First-principles data

Crystal, Space group, System, Method, Remark, Result
silicon, #227, "Si interstitial at the 90° Shockley partial dislocation, Burgers vector 1/6⟨112⟩, line along ⟨110⟩, glide plane (111), core structure: glide set, with the double-period reconstruction, one defect per 15.4 Å of line", r²SCAN, this method missed its lab check, "segregation energy to the dislocation with E_F at VBM + 0.07 eV, sign chosen so that positive means attraction 1.65 eV; segregation energy to the dislocation with E_F at VBM + 0.59 eV, sign chosen so that positive means attraction 2.24 eV"
GaAs, F-43m, "As on Ga's site at the As core of the 90° Shockley partial, Burgers vector 1/6⟨112⟩, line along ⟨110⟩, glide plane (111), core structure: glide set, with the double-period reconstruction, one defect per 16.0 Å of line", r²SCAN, "this method missed its lab check in Si; includes the potential of a charged line, which depends on the cell", "dislocation binding energy with the Fermi level at the middle of the band gap, positive if attractive, defect charge +1 in the bulk and -2 at the dislocation core 1.22 eV"
silicon carbide, #186, "Sn substituting for Si at the C-core basal-plane 90° Shockley partial, 4H polytype, Burgers vector 1/3⟨1-100⟩, line along ⟨11-20⟩, glide plane (0001), core structure: glide set, with the double-period reconstruction, one defect per 12.3 Å of line", r²SCAN, this method missed its lab check in Si, binding energy to the dislocation in charge state 0 (positive = attractive) 0.98 eV